DFT results

1. gas-phase ion-pair formation e⁻ + IrCp(CO)(thf) → Ir(CO)(thf)⁺ + Cp⁻ + e⁻, thf: tetrahydrofuran: PBE0-D3(BJ)//ωB97X-D3(BJ) (remark: not checked against measurements) thermochemical threshold energy at 0 K 8.30 eV
2. CF$_2$ on an otherwise clean Ag(111) surface, molecular adsorption, coverage 0.87 nm⁻²: r²SCAN+rVV10 deformation energy of the surface 0.06 eV, deformation energy of the adsorbate 0.05 eV, interaction energy of the deformed adsorbate and surface -1.11 eV, nonlocal dispersion term of the adsorption energy -0.21 eV, zero-point energy change on adsorption 0.04 eV, highest harmonic wavenumber of the adsorbate 1046 cm-1
3. Si–N bond scission by aqueous HF/HCl in the SiN_x model cluster Si(NH$_2$)$_2$(OH)-N(SiH$_3$)$_2$, explicit solvation by 3 extra waters, 1 molar etchant in preassociated form, associative channel: ωB97M-V/SMD//B3LYP-D4 (remark: this method missed its lab check) Gibbs energy of the fourth intermediate relative to the separated reactants (adduct, 25 °C) -73.8 kJ/mol, Gibbs energy of the fifth transition state relative to the separated reactants (H transfer, 25 °C) -47.5 kJ/mol, Gibbs energy of the fifth intermediate relative to the separated reactants (adduct, 25 °C) -106.6 kJ/mol, Gibbs energy of the sixth transition state relative to the separated reactants (Si-N breaks, 25 °C) -89.8 kJ/mol, Gibbs energy of the product complex relative to the separated reactants (25 °C) -140.3 kJ/mol
4. an As vacancy near the interface of pseudomorphic Al0.25Ga0.75As on GaAs(001), 2.1 Å into the Al0.25Ga0.75As from interface 1, at a site bonded to 1 Al + 3 Ga: HSE06 (remark: one site in one model; one charge is only metastable; this method missed its lab check) mass-weighted displacement ΔQ between the charge states (+3/+1) 13.1 amu^½ Å
5. non-polar orthorhombic (Pbcn) HfO2 with N on 3.12% of the anion sites and compensating vacancies on 1.56% of the O sites, in-plane lattice fixed to that of the (111)-oriented polar phase under +2% biaxial strain, own lowest-energy orientation, Hf$_{32}$O$_{61}$N$_2$ supercell: r²SCAN+rVV10 mean Bader charge of Hf 2.72 e, mean Bader charge of O -1.37 e, mean Bader charge of N -1.73 e
6. h-boron nitride (space group No. 194), boron-site vacancy adjacent to nitrogen on the boron site, at the measured lattice, charge -2, spin 1/2, about C1 symmetry, nucleus: N with 1 N at 1.29 Å and 1 B at 1.43 Å, 1.29 Å from the atom with the most spin: HSE06 isotropic ¹⁴N hyperfine coupling a 6.43 MHz, axial ¹⁴N hyperfine coupling b (A∥ = a + 2b) 15.1 MHz, quadrupole coupling eQVzz/h of ¹⁴N -5.48 MHz, field-gradient asymmetry η 0.65, net spin on the atom (in its Voronoi cell) 0.280 electrons, net s spin on the atom (in its PAW sphere) 0.005 electrons
7. aluminium nitride (AlN), manganese at the aluminum position, charge +1, spin 3/2, about Cs symmetry, nucleus: Mn with 4 N at 1.87 to 1.90 Å, part of the defect and with the most spin: HSE06 net spin on the atom (in its Voronoi cell) 3.057 electrons, net s spin on the atom (in its PAW sphere) 0.020 electrons, net p spin on the atom (in its PAW sphere) 0.024 electrons, net d spin on the atom (in its PAW sphere) 2.964 electrons
8. gas-phase insertion MoH2(EtCp)2 + SiH2 → MoH(EtCp)2(SiH3): transition-state theory with Eckart tunneling on PBE0-D3(BJ)//ωB97X-D3(BJ) (remark: the same calculation in ωB97M-V missed its lab check on rates; in ωB97M-V at 300 °C it's limited by collisions, so only an upper bound; overstated, as the saddle lies below the reactants; may be far slower at low pressure) log10 of the rate constant in cm³ molecule⁻¹ s⁻¹ (100 °C, high-pressure limit) -9.4, log10 of the rate constant in cm³ molecule⁻¹ s⁻¹ (200 °C, high-pressure limit) -9.3, log10 of the rate constant in cm³ molecule⁻¹ s⁻¹ (300 °C, high-pressure limit) -9.3, log10 of the rate constant in cm³ molecule⁻¹ s⁻¹ (400 °C, high-pressure limit) -9.2